| Compound | Symmetry | System | Method | Remark | Result |
|---|---|---|---|---|---|
| AlH(hfac) adsorbed on Al/Cu-terminated θ-CuAl2(101) | - | hfac: hexafluoroacetylacetonate | rev-vdW-DF2 | - | net Bader charge on the adsorbate -1.15 e; work function change on adsorption (one adsorbate per 1.88 nm²) 0.29 eV; highest harmonic wavenumber of the adsorbate 3102 cm-1 |
| homogeneous gas reaction in which WO2Cl2 and SiH2Cl2 swap ligands to yield WH(O)2Cl and SiHCl3 | - | - | ωB97X-D3(BJ) | - | reaction entropy at 298 K and 1 bar 4.3 J/(mol K); zero-point contribution to the reaction enthalpy -1.3 kJ/mol |
| surface step SiH3CH3(ads) → CH3(ads) + SiH3(ads) on Ni/Si-terminated NiSi(111) with a preadsorbed CO coverage of 8.6 nm⁻² | - | 1.16 nm² cell | RPBE//rev-vdW-DF2 | not checked against measurements; the surface itself rearranges; the layer rearranges into a higher form than its reference, and a lower one may exist | reaction energy (each species adsorbed separately) -0.03 eV |
| (2×1) Ge(100) with one hydrogen atom chemisorbed on each atom of the surface dimers | - | etch step (*Ge)GeCl3 → *GeCl + GeCl2(g) (GeCl2 leaving; once the site has reacted with 2 HCl), 1.28 nm² cell | HSE06-D3(BJ)//r2SCAN+rVV10 | its k-points omit Γ, so the gap may be too wide | theoretical gap of the thin slab with its surface states (before the step) 1.83 eV; highest occupied level of the slab (before the step, relative to vacuum) -5.66 eV; lowest unoccupied level of the slab (before the step, relative to vacuum) -3.83 eV |
| amorphous Ga2O3 | - | O atom (bonded to 2 Ga at 1.76 to 1.83 Å), defect-free, quenched sample 5 | r2SCAN with semicore states | such values missed their lab check; a learned potential made the glass | quadrupole coupling C_Q of ¹⁷O 5.78 MHz |
| amorphous InGaZnO_x (In/Ga/Zn molar ratio 2/1/3) | - | O atom (bonded to 2 In and 1 Zn; to 3 In and 1 Zn without the defect; 3.09 Å from the defect) at interstitial H (charge -1; as H on metal; nearest metals Zn at 1.7 Å, In at 1.9 Å, Zn at 2.9 Å, Zn at 3.4 Å and Ga at 3.5 Å) | r²SCAN | such values missed their lab check; a learned potential made the glass; usually not the lowest form at this charge; includes a lasting rearrangement of the glass | quadrupole coupling C_Q of ¹⁷O 3.61 MHz; field-gradient asymmetry η 0.84 |
| polar orthorhombic (Pca21) HfO2 with Gd on 12.5% of the cation sites, Si on 6.25% of the cation sites and compensating vacancies on 3.12% of the O sites | - | stress-free, one quasi-random Hf26Gd4Si2O62 cell, uniform polarization reversal through the tetragonal structure | HSE06 on r2SCAN+rVV10 geometries | the polar phase is strongly distorted; includes an atom's hop to another site; the tetragonal structure is distorted; 4f levels left out | theoretical band gap (at the transition state) 5.34 eV |
| pristine (10-10) surface of wurtzite ZnO | - | ordered monolayer of the phosphonic acid C11H23O3P (R-PO(OH)2 → RPO3H* + H*, R = undec-10-enyl, H* on a surface anion) | rev-vdW-DF2 | not checked against measurements; a small difference, which magnifies errors; at one density or more, a proton has passed between the heads, so the equation gives their average form | reaction energy per added molecule (on going from 2.98 to 3.98 per nm², negative if favourable) -2.7 eV |
| molybdenum silicide (MoSi2) | I4/mmm | substitutional Ga impurity at the Mo site | optB86b-vdW on r2SCAN geometries | not checked against measurements; may not be converged with the cell's size | solution energy (against bulk Ga and bulk Mo) 4.38 eV |
| bixbyite In2O3 | Ia-3 | substitutional Si impurity at the In site adjacent to a substitutional Mg impurity at the In site, charge 0, C1 symmetry, local vibrational mode: the highest of 6 found about its light atoms, mainly a stretch of O-Si | r²SCAN | the structure may be metastable in r2SCAN; further local modes may be missing | share of the mode's kinetic energy (on the defect's Si) 0.47; share of the mode's kinetic energy (on an O 1.67 Å from the defect's Si) 0.34; share of the mode's kinetic energy (on an O 1.69 Å from the defect's Si) 0.07; share of the mode's kinetic energy (on an O 1.70 Å from the defect's Si) 0.04; angle of the motion from a ⟨111⟩ direction (for the defect's Si) 13 degrees |
| the reaction Co(CO)2(NO)* → Co(CO)(NO)* + CO* on Co/Si-terminated CoSi2(110) | - | - | rev-vdW-DF2 | this method missed its lab check; the saddle has no imaginary mode on a rigid slab | activation barrier from the adsorbed reactant 0.00 eV |
| amorphous In-Ga-Zn oxide (In:Ga:Zn = 3:1:1) | - | O atom (bonded to 2 In and 1 Zn; 2.79 Å from the defect) at an O vacancy holding two H (charge 0; as two H on metals; the missing O was bonded to 3 In and 1 Zn; nearest metals In at 2.1 Å, In at 2.1 Å, Zn at 2.3 Å, In at 2.5 Å and Zn at 2.9 Å) | LAK on r2SCAN geometries | such values missed their lab check; a learned potential made the glass | quadrupole coupling C_Q of ¹⁷O 4.28 MHz |
| TiN | Fm-3m | La migration by the vacancy mechanism, on Ti's site, paired with a vacancy of Ti, rich limits set by the pure elements or spontaneous vacancies, ignoring other compounds | PBEsol on r2SCAN geometries | the same calculation in r2SCAN missed its lab check; diffusion in real samples may be far faster | activation energy of diffusion with equilibrium vacancies (Ti-rich) 5.90 eV; activation energy of diffusion with equilibrium vacancies (N-rich) 3.37 eV |
| zircon (ZrSiO4) | - | C in an interstitial position, in the growth that favours it most, with chemical potentials relative to the elements of 0 eV for C | r2SCAN with HSE06 band edges | a lower state may be missing; not checked against measurements | formation energy with Fermi level at valence band top (charge +2) 0.61 eV; formation energy with Fermi level at valence band top (charge +1) 3.78 eV; formation energy with Fermi level at valence band top (charge 0) 6.75 eV; formation energy with Fermi level at valence band top (charge -1) 10.69 eV; formation energy with Fermi level at valence band top (charge -2) 15.16 eV; formation energy with Fermi level in mid gap 6.75 eV |
| α-cristobalite SiO2(101) with 4.9 NH2 per nm² | - | etch step (*O)2SiF2 + HF(g) + NH3(g) → (*O)SiF3 + *OH + NH3(g) (HF breaking the Si-O back bond, with NH3 as the proton's relay; once the site has reacted with 1 HF), 1.63 nm² cell | HSE06-D3(BJ)//r2SCAN+rVV10 | not checked against measurements; the surface is metastable, as it has a lower form | co-adsorption energy of both molecules before reaction (negative if bound) -1.19 eV; reaction energy (from the separated reactants to the separated products, at the best site found) -0.40 eV |
| Mo(Li) Σ3 (111)/[1-10] symmetric tilt grain boundary, bcc Mo host with Li at the boundary | - | one solute atom per 0.69 nm² | GGA-PBEsol | the same calculation in r2SCAN missed its lab check | segregation energy from a substitutional site in bulk Mo (negative if bound) (most stable site) -0.43 eV |
| interstitial B in the Cu(110) subsurface | - | 1.8 B atoms/nm², most stable site up to 2.15 Å deep | rev-vdW-DF2 | a host atom moved far off its site | largest displacement of a host atom 1.45 Å; strain energy of the host lattice 0.83 eV |
| reaction Ni(CH2CHCH2)2* → Ni(CH2CHCH2)(CH2CCH2)* + H* on Ni-terminated δ-Ni2Si(100) (axes b < a < c) precovered with 6.7 CH3 per nm² | - | 1.05 nm² cell | rev-vdW-DF2 | this method missed its lab check on clean surfaces' barriers; the layer rearranges into a higher form than its reference, and a lower one may exist | activation barrier from the adsorbed reactant 1.16 eV; energy of the transition state relative to the gas-phase reactant 0.68 eV |
| transition state of the gas-phase ligand exchange Ti(CH3)2Cp2 + AlCl3 → Ti(CH3)Cp2Cl + Al(CH3)Cl2 | - | singlet path | ωB97X-D3(BJ) | - | Ti-C distance (breaking bond) 2.79 Å; Ti-C Mayer bond order (breaking bond) 0.30; Al-Cl distance (breaking bond) 2.21 Å; Al-Cl Mayer bond order (breaking bond) 0.81; Ti-Cl distance (forming bond) 3.18 Å; Ti-Cl Mayer bond order (forming bond) 0.27 |
| amorphous In-Ga oxide (In:Ga = 2:1) | - | O atom (bonded to 3 In; 2.62 Å from the defect) at an O vacancy with one H 4.3 Å away (charge -1; as H on metal; the missing O was bonded to 2 In and 1 Ga; the metals nearest to the vacant site are In at 1.8 Å, In at 2.0 Å, In at 2.2 Å, In at 2.3 Å and In at 3.8 Å) | HSE06 on r2SCAN geometries | such values missed their lab check; a learned potential made the glass; it may ionize in a larger cell; metals trap two of the electrons, and in HSE06 such forms are almost never as stable as charge +1 | quadrupole coupling C_Q of ¹⁷O 4.99 MHz |
| magnesium zinc selenide (MgZnSe2) | P-4m2 | substitutional Li impurity at the Mg site, an ordered alloy | r2SCAN+rVV10 | - | unpaired electrons (charge +1) 0.0; unpaired electrons (charge 0) 1; unpaired electrons (charge -1) 0.0 |
| α-Al2O3 | - | substitutional Ca impurity at the Al site adjacent to a substitutional Ca impurity at the Al site, charge -1, spin 1/2, about C1 symmetry, nucleus: Al with 6 O at 1.84 to 1.99 Å, 1.85 Å from the atom with the most spin | r2SCAN on HSE06 geometries | the isotropic part lacks core polarization | isotropic ²⁷Al hyperfine coupling a -12.4 MHz; axial ²⁷Al hyperfine coupling b (A∥ = a + 2b) 0.87 MHz |
| amorphous Ga-Zn-O with Ga:Zn = 1:5 | - | O atom (bonded to 1 Ga and 3 Zn; 3.87 Å from the defect) at an O vacancy holding one H (charge +1; as H on metal; the missing O was bonded to 1 Ga and 3 Zn; nearest metals Zn at 1.9 Å, Ga at 2.0 Å, Zn at 2.0 Å, Zn at 2.4 Å and Zn at 3.1 Å) | r²SCAN | such values missed their lab check; a learned potential made the glass | quadrupole coupling C_Q of ¹⁷O 2.83 MHz; field-gradient asymmetry η 0.86 |
| B-O bond-breaking step in the etching of borosilicate glass by aqueous H3PO4 + H3O⁺ (cluster model B(OH)2-OSi(OH)3) | - | 3 further explicit waters, etchant at 1 mol/L, its parts already together, associative path | LC-ωPBE-D3(BJ)/SMD//B3LYP-D4 | this method missed its lab check; the change with temperature is unreliable | log10 of the Eyring rate per bond in s⁻¹ (80 °C, 1 mol/L of preassociated etchant) 2.0; log10 of the Eyring rate per bond in s⁻¹ (160 °C, 1 mol/L of preassociated etchant) 1.9 |
| amorphous Ga-Zn-O with Ga:Zn = 1:1 | - | Zn atom (bonded to 4 O; 3.43 Å from the defect) at an O vacancy holding one H (charge +1; as H on metal; the missing O was bonded to 2 Ga and 1 Zn; nearest metals Ga at 1.8 Å, Ga at 1.9 Å, Zn at 2.6 Å, Zn at 2.9 Å and Ga at 3.3 Å) | r²SCAN | not checked against measurements; a learned potential made the glass; without the cell's charged background, about 0.2 eV higher per unit of positive charge; with the core hole its sign may differ | initial-state Zn 1s binding-energy shift (relative to its element's mean in the defect-free film) 0.07 eV; initial-state Zn 1s binding-energy shift (relative to the same atom without the defect) -0.18 eV |
| monoclinic HfO2 | P21/c | Si on Hf's site next to interstitial Cu, charge 0, C1 symmetry, local vibrational mode: the 2nd highest of 2, mainly a stretch of O-Si | HSE06 at r2SCAN's lattice | its lab check passed, but had no case like this | harmonic wavenumber 920 cm-1 |
| palladium silicide (PdSi) | Pnma | MnP-type structure, axes b < a < c, in shear on (101) along [010], other stresses relaxed | r²SCAN | - | distance between the Si-Si neighbours that the load stretches most (at 14% shear strain) 2.993 Å; distance between the Si-Si neighbours that the load stretches most (at 15.8% shear strain) 2.895 Å; distance between the Si-Si neighbours that the load stretches most (at 17.5% shear strain) 2.790 Å |
| beta-Si3N4 (0001) (clean surface) | - | O atom (bonded to C and Si; one of 2 alike) of intact adsorbed Si(OEt)4, coverage 0.67 per nm² | HSE06 ΔSCF on r2SCAN+rVV10 geometries | its lab check passed, but had no case like this; the surface is metastable, as it has a lower form; partly dissociated, with a bond stretched by over 18% | core-level O 1s binding energy (from the vacuum level of the adsorbate-free surface, calibrated to one measured line) 537.77 eV |
| intermetallic NbAl3 | I4/mmm | W diffusion via vacancies, starting from W on Al's site and a vacancy of Al, whose lowest pair has W moved to Nb's site | optB86b-vdW on r2SCAN geometries | the same calculation in r2SCAN missed its lab check; an upper bound | activation energy of diffusion at a fixed vacancy concentration 0.54 eV |
| reaction [Ba(C3H3O4)(H2O)8]⁺ ⇌ [Ba(C3H2O4)(H2O)6] + 2 H2O + H⁺ in aqueous solution | - | ligand, in any protonation state: malonate | ωB97M-V/SMD//B3LYP-D4 with 12 explicit outer waters | this method missed its lab check; the method's mean absolute error on like measurements is 1.6 log units | pKa at 25 °C 6.0; standard Gibbs energy of reaction at 25 °C 34.2 kJ/mol |
| V_N near the Al0.25Ga0.75N/GaN(0001) interface, with the Al0.25Ga0.75N pseudomorphic | - | 3.5 Å into the Al0.25Ga0.75N from interface 1, the Ga face, (0001), of GaN against Al0.25Ga0.75N, total charge +2, reaction: H in the N vacancy → the vacancy + H on a nearby anion | r²SCAN | one path at one site in one model; not checked against measurements | forward barrier 2.17 eV; reverse barrier 0.73 eV; reaction energy (final less initial state) 1.44 eV |
| the third intermediate in the aqueous cleavage of the Si-H bond of SiH(NH2)2-H (a cluster model of hydrogen-rich nitride or polysilazane) by F⁻ | - | 3 further explicit waters, etchant at 1 mol/L, associative path; at this point: with the bond broken and a new group on the center | ωB97M-V/SMD//B3LYP-D4 | - | intrinsic atomic orbital charge on the central Si 1.61 e; intrinsic atomic orbital charge on the leaving H -0.64 e |